Computed values

formula	symmetry	system	functional	remark	result
Y3Pd2	R-3	r2SCAN structure	LAK	a lower, magnetic state may exist	a-axis ρ₀λ figure of merit in the constant-mean-free-path approximation 31.4 ×10⁻¹⁶ Ω m²; (ρ₀λ)_c, constant mean free path 23.0 ×10⁻¹⁶ Ω m²; resistivity-mean free path product ρλ in the constant-λ approximation (from the orientationally averaged conductivity) 28.0 ×10⁻¹⁶ Ω m²
SrRu2Ge2	I4/mmm	r2SCAN structure	HSE	-	a-axis ρ₀λ figure of merit in the constant-mean-free-path approximation 33.0 ×10⁻¹⁶ Ω m²; (ρ₀λ)_c, constant mean free path 33.1 ×10⁻¹⁶ Ω m²; resistivity-mean free path product ρλ in the constant-λ approximation (from the orientationally averaged conductivity) 33.1 ×10⁻¹⁶ Ω m²
L12 Rh3Ta	-	r2SCAN structure	r2SCAN + spin-orbit coupling	-	ρ₀λ product (constant mean free path approximation) 10.1 ×10⁻¹⁶ Ω m²
shandite-type Pb2Rh3Se2	-	r2SCAN structure	r²SCAN	-	a-axis ρ₀λ figure of merit in the constant-mean-free-path approximation 23.9 ×10⁻¹⁶ Ω m²; (ρ₀λ)_c, constant mean free path 33.4 ×10⁻¹⁶ Ω m²; resistivity-mean free path product ρλ in the constant-λ approximation (from the orientationally averaged conductivity) 26.4 ×10⁻¹⁶ Ω m²
tetragonal InPd2Lu2	P4/mbm	r2SCAN structure	HSE	-	a-axis ρ₀λ figure of merit in the constant-mean-free-path approximation 31.5 ×10⁻¹⁶ Ω m²; (ρ₀λ)_c, constant mean free path 15.6 ×10⁻¹⁶ Ω m²; resistivity-mean free path product ρλ in the constant-λ approximation (from the orientationally averaged conductivity) 23.5 ×10⁻¹⁶ Ω m²
CrB-type CaSi	-	-	LAK	not checked against measurements	a-axis ρ₀λ figure of merit in the constant-mean-free-path approximation 34.5 ×10⁻¹⁶ Ω m²; product of bulk resistivity and electron mean free path for current along b, with constant mean free path 62.0 ×10⁻¹⁶ Ω m²; (ρ₀λ)_c, constant mean free path 25.4 ×10⁻¹⁶ Ω m²; product of bulk resistivity and electron mean free path, averaged over current directions, with constant mean free path 35.5 ×10⁻¹⁶ Ω m²
LiIrIn2	Fm-3m	r2SCAN structure	r2SCAN + spin-orbit coupling	-	ρ₀λ product (constant mean free path approximation) 10.2 ×10⁻¹⁶ Ω m²
orthorhombic GaRhY	Pnma	r2SCAN structure, axes b < a < c	LAK	-	a-axis ρ₀λ figure of merit in the constant-mean-free-path approximation 15.4 ×10⁻¹⁶ Ω m²; product of bulk resistivity and electron mean free path for current along b, with constant mean free path 9.62 ×10⁻¹⁶ Ω m²; (ρ₀λ)_c, constant mean free path 52.5 ×10⁻¹⁶ Ω m²; resistivity-mean free path product ρλ in the constant-λ approximation (from the orientationally averaged conductivity) 16.0 ×10⁻¹⁶ Ω m²
half-Heusler CuMgSb	F-43m	r2SCAN structure	r²SCAN	-	ρ₀λ product (constant mean free path approximation) 61.0 ×10⁻¹⁶ Ω m²
hexagonal TiBaS3	P63/mmc	r2SCAN structure	LAK	its Fermi surface is small, so slight doping could change this greatly; it has a gap, or nearly one, in some functional, so may be no metal	a-axis ρ₀λ figure of merit in the constant-mean-free-path approximation 892 ×10⁻¹⁶ Ω m²; (ρ₀λ)_c, constant mean free path 1070 ×10⁻¹⁶ Ω m²; resistivity-mean free path product ρλ in the constant-λ approximation (from the orientationally averaged conductivity) 944 ×10⁻¹⁶ Ω m²
tetragonal Sr3Li2	P42/mnm	r2SCAN structure	LAK	the structure isn't fully relaxed	a-axis ρ₀λ figure of merit in the constant-mean-free-path approximation 35.4 ×10⁻¹⁶ Ω m²; (ρ₀λ)_c, constant mean free path 30.9 ×10⁻¹⁶ Ω m²; resistivity-mean free path product ρλ in the constant-λ approximation (from the orientationally averaged conductivity) 33.8 ×10⁻¹⁶ Ω m²
B19 RhMo	-	-	RPBE	not checked against measurements; the lattice has imaginary phonons at 295 K in one or more functionals	a-axis ρ₀λ figure of merit in the constant-mean-free-path approximation 6.77 ×10⁻¹⁶ Ω m²; product of bulk resistivity and electron mean free path for current along b, with constant mean free path 5.42 ×10⁻¹⁶ Ω m²; (ρ₀λ)_c, constant mean free path 7.81 ×10⁻¹⁶ Ω m²; product of bulk resistivity and electron mean free path, averaged over current directions, with constant mean free path 6.52 ×10⁻¹⁶ Ω m²
L12 Rh3V	-	r2SCAN structure	GGA-PBEsol	-	ρ₀λ product (constant mean free path approximation) 9.14 ×10⁻¹⁶ Ω m²
tetragonal Rh2SrP2	I4/mmm	r2SCAN structure	GGA-PBEsol	-	a-axis ρ₀λ figure of merit in the constant-mean-free-path approximation 12.9 ×10⁻¹⁶ Ω m²; (ρ₀λ)_c, constant mean free path 16.0 ×10⁻¹⁶ Ω m²; resistivity-mean free path product ρλ in the constant-λ approximation (from the orientationally averaged conductivity) 13.8 ×10⁻¹⁶ Ω m²
orthorhombic BiSnK2	Pbcm	r2SCAN structure, axes c < a < b	HSE	without dispersion, so weakly bound layers or chains may lie too far apart; this method found a gap on its coarse mesh, which may be false	a-axis ρ₀λ figure of merit in the constant-mean-free-path approximation 847 ×10⁻¹⁶ Ω m²; product of bulk resistivity and electron mean free path for current along b, with constant mean free path 552 ×10⁻¹⁶ Ω m²; (ρ₀λ)_c, constant mean free path 30.6 ×10⁻¹⁶ Ω m²; resistivity-mean free path product ρλ in the constant-λ approximation (from the orientationally averaged conductivity) 84.1 ×10⁻¹⁶ Ω m²
BaNb4O6	P4/mmm	r2SCAN structure	r²SCAN	-	a-axis ρ₀λ figure of merit in the constant-mean-free-path approximation 22.9 ×10⁻¹⁶ Ω m²; (ρ₀λ)_c, constant mean free path 26.6 ×10⁻¹⁶ Ω m²; resistivity-mean free path product ρλ in the constant-λ approximation (from the orientationally averaged conductivity) 24.0 ×10⁻¹⁶ Ω m²